| Formula | Symmetry | System | Theory | Remark | Result |
|---|---|---|---|---|---|
| low quartz (SiO2) | - | F_{O}–S_{O} pair, charge 0, spin 1/2, about C1 symmetry, nucleus: O with 2 Si at 1.61 Å, 5.04 Å from the atom with the most spin | DD-PBE0 on HSE06 geometries | this charge is never the stable one | isotropic ¹⁷O HFCC -3.24 MHz; electron–nuclear dipolar coupling constant T for ¹⁷O (A∥ = A_iso + 2T) -0.47 MHz; nuclear quadrupole coupling constant of ¹⁷O -5.68 MHz; net unpaired spin inside the atomic Voronoi polyhedron 0.006 electrons |
| monoclinic HfO2 | P21/c | Ca on Hf's site next to Nb on Hf's site, charge 0, spin 1/2, about C1 symmetry, nucleus: O with 3 Hf at 2.04 to 2.19 Å, 2.79 Å from the atom with the most spin | DFT-HSE06 | this charge is never the stable one | smallest-magnitude principal value of the ¹⁷O hyperfine tensor -0.74 MHz; ¹⁷O HFC principal value A_ii (second largest in magnitude) -1.15 MHz; ¹⁷O A-tensor eigenvalue of largest magnitude -21.5 MHz; core contribution to the ¹⁷O Fermi contact term 5.66 MHz |